Cu4 W1 (No. 87) by SevenNet-l3i5 (machine-learned potential) => polycrystalline shear modulus in the Voigt-Reuss-Hill approximation 44.83 GPa, Young's modulus (Voigt–Reuss–Hill average) 124.3 GPa, C11 234.8 GPa, C12 147.9 GPa, C13 160.6 GPa, C33 243.9 GPa